First-principles data

amorphous In-Ga-Zn-O (In:Ga:Zn = 1:1:2), O atom (bonded to 1 In, 1 Ga and 2 Zn; 3.21 Å from the defect) at interstitial H (charge -1; as a hydroxyl; nearest metals Zn at 2.5 Å, Zn at 2.6 Å, Ga at 2.9 Å, In at 3.4 Å and Ga at 3.5 Å); LAK on r2SCAN geometries (remark: such values missed their lab check; a learned potential made the glass; metals trap two of the electrons, and in HSE06 such forms are almost never as stable as charge +1); nuclear quadrupole coupling constant C_Q of ¹⁷O 2.76 MHz
amorphous InGaZnO4, O atom (bonded to 2 In and 1 Ga; 3.87 Å from the defect) at interstitial H (charge -1; as H on metal; nearest metals Ga at 1.6 Å, Ga at 2.6 Å, In at 2.7 Å, Zn at 2.9 Å and Ga at 3.0 Å); LAK on r2SCAN geometries (remark: such values missed their lab check; a learned potential made the glass; usually not the lowest form at this charge); nuclear quadrupole coupling constant C_Q of ¹⁷O 4.90 MHz
amorphous In-Ga-Zn-O (In:Ga:Zn = 4:1:1), O atom (bonded to 2 Ga and 1 Zn at 1.93 to 2.02 Å), melt-quench model no. 1, without defects; HSE06 on r2SCAN geometries (remark: such values missed their lab check; a learned potential made the glass); nuclear quadrupole coupling constant C_Q of ¹⁷O 3.78 MHz
amorphous In-Ga-Zn oxide (In:Ga:Zn = 5:1:3), O atom (bonded to 2 In, 1 Ga and 1 Zn; 3.04 Å from the defect) at an O vacancy (charge 0; the missing O was bonded to 2 In and 1 Zn; nearest metals In at 1.4 Å, In at 2.1 Å, Zn at 2.2 Å, In at 3.2 Å and Zn at 3.3 Å); HSE06 on r2SCAN geometries (remark: such values missed their lab check; a learned potential made the glass); nuclear quadrupole coupling constant C_Q of ¹⁷O 2.12 MHz
amorphous In-Ga-Zn-O (In:Ga:Zn = 3:1:2), O atom (bonded to 2 In and 1 Ga; 3.13 Å from the defect) at an O vacancy holding one H (charge +1; as H on metal; the missing O was bonded to 1 In and 3 Zn; nearest metals Zn at 2.0 Å, In at 2.1 Å, Zn at 2.4 Å, Zn at 2.5 Å and Zn at 3.4 Å); HSE06 on r2SCAN geometries (remark: such values missed their lab check; a learned potential made the glass); nuclear quadrupole coupling constant C_Q of ¹⁷O 5.64 MHz
amorphous In-Ga-Zn oxide (In:Ga:Zn = 2:2:1), O atom (bonded to 2 In and 1 Ga; 3.05 Å from the defect) at interstitial H (charge -1; as a hydroxyl; nearest metals Ga at 2.3 Å, In at 2.4 Å, In at 2.4 Å, Zn at 2.5 Å and Ga at 2.5 Å); HSE06 on r2SCAN geometries (remark: such values missed their lab check; a learned potential made the glass; it may ionize in a larger cell; metals trap two of the electrons, and in HSE06 such forms are almost never as stable as charge +1); nuclear quadrupole coupling constant C_Q of ¹⁷O 3.61 MHz
amorphous In-Ga-Zn-O (In:Ga:Zn = 2:1:2), O atom (bonded to 2 In, 1 Ga and 1 Zn at 1.87 to 2.51 Å), melt-quench model no. 2, without defects; HSE06 on r2SCAN geometries (remark: such values missed their lab check; a learned potential made the glass); nuclear quadrupole coupling constant C_Q of ¹⁷O -1.98 MHz
In-Zn-O in the amorphous phase (In:Zn at. ratio 1:3), O atom (bonded to 1 In and 3 Zn at 1.93 to 2.11 Å), melt-quench model no. 2, without defects; HSE06 on r2SCAN geometries (remark: such values missed their lab check; a learned potential made the glass; the sign means little, as η is near 1); nuclear quadrupole coupling constant C_Q of ¹⁷O 2.60 MHz
amorphous In-Ga-Zn-O (In:Ga:Zn = 4:2:3), O atom (bonded to 2 In and 2 Zn at 1.95 to 2.18 Å), melt-quench model no. 3, without defects; LAK on r2SCAN geometries (remark: such values missed their lab check; a learned potential made the glass; the sign means little, as η is near 1); nuclear quadrupole coupling constant C_Q of ¹⁷O 2.36 MHz
In-Zn-O in the amorphous phase (In:Zn at. ratio 1:1), O atom (bonded to 2 In and 2 Zn at 1.91 to 2.12 Å), melt-quench model no. 1, without defects; HSE06 on r2SCAN geometries (remark: such values missed their lab check; a learned potential made the glass); nuclear quadrupole coupling constant C_Q of ¹⁷O -1.62 MHz
amorphous In-Ga-Zn-O (In:Ga:Zn = 1:1:4), O atom (bonded to 1 Ga and 2 Zn; 2.79 Å from the defect) at interstitial H (charge -1; as H on metal; nearest metals In at 1.8 Å, Ga at 2.4 Å, Zn at 2.6 Å, Zn at 2.7 Å and Ga at 3.3 Å); r²SCAN (remark: such values missed their lab check; a learned potential made the glass; usually not the lowest form at this charge); nuclear quadrupole coupling constant C_Q of ¹⁷O 4.65 MHz; asymmetry parameter η of the electric field gradient tensor 0.34
amorphous In-Ga-Zn-O (In:Ga:Zn = 10:1:1), O atom (bonded to 2 In and 2 Zn; 2.55 Å from the defect) at interstitial H (charge -1; as a hydroxyl; nearest metals In at 2.5 Å, In at 2.6 Å, In at 2.8 Å, In at 2.8 Å and Zn at 3.4 Å); HSE06 on r2SCAN geometries (remark: such values missed their lab check; a learned potential made the glass; it may ionize in a larger cell; metals trap two of the electrons, and in HSE06 such forms are almost never as stable as charge +1); nuclear quadrupole coupling constant C_Q of ¹⁷O 1.79 MHz
amorphous In-Ga-Zn oxide (In:Ga:Zn = 2:1:1), O atom (bonded to 2 In and 1 Zn at 1.91 to 2.11 Å), defect-free, quenched sample 2; LAK on r2SCAN geometries (remark: such values missed their lab check; a learned potential made the glass); nuclear quadrupole coupling constant C_Q of ¹⁷O 3.98 MHz
amorphous In-Ga-Zn-O (In:Ga:Zn = 3:1:1), O atom (bonded to 4 In; 2.76 Å from the defect) at interstitial H (charge -1; as H on metal; nearest metals In at 1.9 Å, In at 2.1 Å, In at 2.9 Å, In at 3.2 Å and In at 3.7 Å); r²SCAN (remark: such values missed their lab check; a learned potential made the glass; usually not the lowest form at this charge; includes a lasting rearrangement of the glass); nuclear quadrupole coupling constant C_Q of ¹⁷O -2.03 MHz; asymmetry parameter η of the electric field gradient tensor 0.69